ordered Mg$_{2.75}$Zn$_{2.25}$Ag [Cmmm, #65] / DFT (r2SCAN) / (ρλ)_max (worst transport axis): 15.3 ×10⁻¹⁶ Ω m²
Rh1 Ru4 Ti5 [P4/mmm, #123] / DFT (r2SCAN) / ⟨q$_{Bader}$⟩(Ti): 1.45 e / ⟨q$_{Bader}$⟩(Ru): -1.45 e / ⟨q$_{Bader}$⟩(Rh): -1.43 e
Rh4CuIn3 [P4/mmm] / DFT (r2SCAN) / unscreened plasma frequency: 4.53 eV / square root of the mean-square Fermi velocity: 5.51 ×10⁵ m/s / ρ·λ: 15.0 ×10⁻¹⁶ Ω m² / minimum plasma frequency: 4.32 eV / ω$_p$,max: 4.64 eV / ρ × λ (best axis): 14.6 ×10⁻¹⁶ Ω m²
CuGaZrTe3 [P21/m] / r²SCAN+rVV10 / stiffness coefficient c$_{44}$: 18.3 GPa / stiffness coefficient c$_{55}$: 21.9 GPa / stiffness coefficient c$_{66}$: 34.1 GPa / stiffness coefficient c$_{15}$: 0.1 GPa / stiffness coefficient c$_{25}$: 0.9 GPa / stiffness coefficient c$_{35}$: 7.1 GPa
Rh4 Sr1 Zn8 [I4/mmm, #139] / DFT (r2SCAN) / shear modulus: 49.3 GPa / modulus of elasticity: 130 GPa / Poisson's ratio: 0.31 / volumetric mass density: 8.29 g cm⁻³ / K: 116 GPa / universal anisotropy factor A$_U$: 1.0
Pt1 Rh3 [Pm$\bar{3}$m, #221] / DFT (r2SCAN) / shear modulus: 142 GPa / modulus of elasticity: 364 GPa / Poisson's ratio: 0.28 / volumetric mass density: 14.8 g cm⁻³ / K: 281 GPa / universal anisotropy factor A$_U$: 0.24
Al1 Bi1 K2 Te4 [I$\bar{4}$2m, #121] / r²SCAN shifted to the HSE06 gap + spin-orbit coupling / calculated absorption onset relative to the band gap: 0.66 eV / E$_{onset}$ (direct absorption, α = 10/μm): 1.51 eV / direct-transition absorption coefficient α(589 nm): 10 per μm / ideal solar cell efficiency η (thickness L = 0.5 μm, direct absorption): 13.3 %
Mg4IrPtGe2 [P-6m2] / DFT (r2SCAN) / imaginary part of the dielectric constant due to interband transitions at 3 eV: 11 / imaginary part of the dielectric constant due to interband transitions at 5 eV: 8.6
H6 Li1 Rb2 Rh1 [P$\bar{3}$m1, #164] / r²SCAN shifted to the HSE06 gap / E$_{onset}$ (direct absorption, α = 1/μm): 4.83 eV / calculated absorption onset relative to the band gap: 0.15 eV / E$_{onset}$ (direct absorption, α = 10/μm): 5.43 eV / direct-transition absorption coefficient α(589 nm): 0.00 per μm / ideal solar cell efficiency η (thickness L = 0.5 μm, direct absorption): 0.0 %
ordered Zr$_{0.75}$Ti$_{0.25}$Bi [Pmmn, #59] / r²SCAN+rVV10 / density of states at the Fermi energy: 0.54 per eV per atom
Mg3 Rh3 Sb1 [R$\bar{3}$m, #166] / DFT (r2SCAN) / electron occupation of the 4d subshell per rhodium atom: 8.8 / occupied Rh 4d band center relative to the Fermi level: -2.72 eV / electron occupation of the 5s subshell per antimony atom: 1.6 / occupied Sb 5s band center relative to the Fermi level: -10.90 eV / electron occupation of the 5p subshell per antimony atom: 3.7 / occupied Sb 5p band center relative to the Fermi level: -4.61 eV
C$_6$H$_2$O$_2$Br$_4$ [P2$_1$/c, #14] / hybrid DFT (HSE06) / calculated bandgap: 3.65 eV